Simulation summary

At the hybrid DFT (HSE06) level, a C atom (bonded to 3 Si at 1.78 to 1.80 Å; 3.3 Å from the defect's centre; 1.2 Å into the 4H-SiC from the interface) at interstitial C (charge 0; 1.1 Å into the amorphous SiO2 from the interface) in a stack of SiO2/4H-SiC(1-100) interface (remark: one small model of the interface) shows a ground-state intrinsic atomic orbital (IAO) charge on the carbon atom of -1.20 e.